Simulation summary

Compound & Symmetry & System & Method & Result \\
\hline
Al₃Ta₂ & Cmcm & external pressure of 20 GPa & r2SCAN & longest Ta bond length in the first coordination shell 2.978 Å; volumetric strain -9.827 % \\
Mo₅Ta₃ & Imm2 & - & r2SCAN & longest Ta bond length in the first coordination shell 3.237 Å \\